- Au3Zn (Pm-3m), (111) surface, 11.6 Å film: DFT-PBE (remark: doubtful: it includes the strain energy of another functional's geometry) E$_{surf}$ 0.63 J/m^2
- SnSi$_{2}$Ge$_{3}$(11$\bar{2}$0) (P3m1), slab thickness 6.2 Å, H-passivated: DFT-PBE ionization potential 4.74 eV